Q: What does r²SCAN give for SrB$_{4}$O$_{6}$F$_{2}$ (space group P-1)?
A: The elastic stiffness C11 is 88.0 GPa, the elastic stiffness C12 is 2.7 GPa, the elastic stiffness C13 is 1.0 GPa, the elastic stiffness C22 is 211 GPa, the elastic stiffness C23 is 8.1 GPa and the elastic stiffness C33 is 56.5 GPa.

Task: estimate the r2SCAN+rVV10 result for C$_{12}$H$_{19}$BiN$_{2}$O$_{4}$S (space group Pc).
Answer: elastic stiffness C11 18.1 GPa, elastic stiffness C12 3.5 GPa, elastic stiffness C13 4.1 GPa, elastic stiffness C22 21.3 GPa, elastic stiffness C23 5.2 GPa and elastic stiffness C33 16.3 GPa

Task: estimate the r²SCAN result for LaMg$_{6}$In$_{4}$ (space group P-6m2).
Answer: elastic stiffness C11 60.5 GPa, elastic stiffness C12 43.4 GPa, elastic stiffness C13 31.8 GPa, elastic stiffness C33 86.2 GPa and elastic stiffness C44 30.3 GPa

Q: What does r²SCAN give for PtAu$_{2}$Sn$_{6}$ (space group P-31m)?
A: The elastic stiffness C11 is 111 GPa, the elastic stiffness C12 is 69.2 GPa, the elastic stiffness C13 is 70.6 GPa, the elastic stiffness C33 is 81.6 GPa, the elastic stiffness C44 is 44.5 GPa and the elastic stiffness C15 is -12.5 GPa.

Task: estimate the r²SCAN result for K2MgF4 (space group I4/mmm).
Answer: elastic stiffness C11 107 GPa, elastic stiffness C12 27.7 GPa, elastic stiffness C13 28.6 GPa, elastic stiffness C33 98.2 GPa, elastic stiffness C44 18.9 GPa and elastic stiffness C66 36.2 GPa

Task: estimate the r²SCAN result for ZnGa$_{3}$ (space group P4/mmm).
Answer: elastic stiffness C11 74.2 GPa, elastic stiffness C12 63.4 GPa, elastic stiffness C13 56.3 GPa, elastic stiffness C33 70.4 GPa, elastic stiffness C44 3.8 GPa and elastic stiffness C66 13.6 GPa

Task: estimate the r²SCAN result for MgPd$_{4}$In (space group Cmmm).
Answer: elastic stiffness C11 199 GPa, elastic stiffness C12 137 GPa, elastic stiffness C13 76.4 GPa, elastic stiffness C22 154 GPa, elastic stiffness C23 137 GPa and elastic stiffness C33 200 GPa

Q: What does r2SCAN+rVV10 give for C$_{26}$H$_{16}$CuN$_{4}$O$_{4}$ (space group P-1)?
A: The elastic stiffness C45 is 6.6 GPa, the elastic stiffness C46 is 3.2 GPa and the elastic stiffness C56 is 4.0 GPa.

Task: estimate the r2SCAN+rVV10 result for Pb2SiSe4 (space group P21/c).
Answer: elastic stiffness C44 11.8 GPa, elastic stiffness C55 21.2 GPa, elastic stiffness C66 11.1 GPa, elastic stiffness C15 -1.2 GPa, elastic stiffness C25 -1.2 GPa and elastic stiffness C35 -2.8 GPa

Task: estimate the r²SCAN result for Rb$_{2}$BiWO$_{4}$(PO$_{4}$) (space group Ibca).
Answer: elastic stiffness C11 110 GPa, elastic stiffness C12 38.1 GPa, elastic stiffness C13 22.9 GPa, elastic stiffness C22 111 GPa, elastic stiffness C23 22.3 GPa and elastic stiffness C33 80.3 GPa

Q: What does r²SCAN give for Ni$_{5}$Rh$_{3}$ (space group I-4m2)?
A: The elastic stiffness C11 is 311 GPa, the elastic stiffness C12 is 190 GPa, the elastic stiffness C13 is 180 GPa, the elastic stiffness C33 is 322 GPa, the elastic stiffness C44 is 143 GPa and the elastic stiffness C66 is 150 GPa.

Q: What does r2SCAN+rVV10 give for Rb$_{2}$GeSe$_{3}$ (space group C2/m) (remark: elastically unstable)?
A: The elastic stiffness C46 is -2.4 GPa.

Q: What does r2SCAN+rVV10 give for C13H9F2NO (space group P-1)?
A: The elastic stiffness C11 is 27.5 GPa, the elastic stiffness C12 is 13.0 GPa, the elastic stiffness C13 is 7.2 GPa, the elastic stiffness C22 is 17.9 GPa, the elastic stiffness C23 is 8.8 GPa and the elastic stiffness C33 is 53.9 GPa.

Task: estimate the r2SCAN+rVV10 result for HfGeSe$_{4}$ (space group Cmc2$_{1}$).
Answer: elastic stiffness C44 16.4 GPa, elastic stiffness C55 28.3 GPa and elastic stiffness C66 16.7 GPa

Task: estimate the r²SCAN result for IrPtSn$_{2}$ (space group P-3m1).
Answer: elastic stiffness C11 203 GPa, elastic stiffness C12 143 GPa, elastic stiffness C13 104 GPa, elastic stiffness C33 322 GPa, elastic stiffness C44 80.5 GPa and elastic stiffness C14 3.1 GPa

Task: estimate the r²SCAN result for TbRhO3 (space group Pnma).
Answer: elastic stiffness C11 376 GPa, elastic stiffness C12 156 GPa, elastic stiffness C13 201 GPa, elastic stiffness C22 319 GPa, elastic stiffness C23 126 GPa and elastic stiffness C33 265 GPa

Q: What does r²SCAN give for Ti3NiPt2Ga2Al (space group Amm2)?
A: The elastic stiffness C11 is 191 GPa, the elastic stiffness C12 is 136 GPa, the elastic stiffness C13 is 139 GPa, the elastic stiffness C22 is 292 GPa, the elastic stiffness C23 is 113 GPa and the elastic stiffness C33 is 287 GPa.

Q: What does r²SCAN give for YZrCu4Si4 (space group P4/mmm)?
A: The elastic stiffness C11 is 237 GPa, the elastic stiffness C12 is 66.3 GPa, the elastic stiffness C13 is 103 GPa, the elastic stiffness C33 is 237 GPa, the elastic stiffness C44 is 95.8 GPa and the elastic stiffness C66 is 74.8 GPa.

Q: What does r²SCAN give for La$_{3}$CuAu$_{3}$ (space group Imm2)?
A: The elastic stiffness C11 is 82.7 GPa, the elastic stiffness C12 is 59.1 GPa, the elastic stiffness C13 is 51.3 GPa, the elastic stiffness C22 is 102 GPa, the elastic stiffness C23 is 70.2 GPa and the elastic stiffness C33 is 89.6 GPa.

Q: What does r2SCAN+rVV10 give for Ag$_{2}$P$_{2}$O$_{5}$F$_{2}$ (space group C2/c)?
A: The elastic stiffness C44 is 5.8 GPa, the elastic stiffness C55 is 16.3 GPa, the elastic stiffness C66 is 11.0 GPa, the elastic stiffness C15 is -2.7 GPa, the elastic stiffness C25 is -3.9 GPa and the elastic stiffness C35 is -4.9 GPa.

Task: estimate the r²SCAN result for Ba$_{8}$Sr$_{2}$Ca (space group C2/m).
Answer: elastic stiffness C44 9.3 GPa, elastic stiffness C55 6.9 GPa, elastic stiffness C66 5.0 GPa, elastic stiffness C15 -1.2 GPa, elastic stiffness C25 -2.7 GPa and elastic stiffness C35 4.3 GPa

Q: What does r²SCAN give for LaMgIn$_{5}$ (space group P4/mmm)?
A: The elastic stiffness C11 is 76.5 GPa, the elastic stiffness C12 is 20.2 GPa, the elastic stiffness C13 is 39.2 GPa, the elastic stiffness C33 is 79.8 GPa, the elastic stiffness C44 is 31.0 GPa and the elastic stiffness C66 is 16.8 GPa.

Task: estimate the r²SCAN result for Y$_{2}$Fe$_{2}$Sn$_{2}$C (space group C2/m).
Answer: elastic stiffness C46 -1.6 GPa

Task: estimate the r²SCAN result for Y$_{6}$C$_{2}$PSe$_{3}$ (space group C2/m).
Answer: elastic stiffness C44 86.9 GPa, elastic stiffness C55 64.7 GPa, elastic stiffness C66 57.4 GPa, elastic stiffness C15 12.0 GPa, elastic stiffness C25 -5.5 GPa and elastic stiffness C35 -3.6 GPa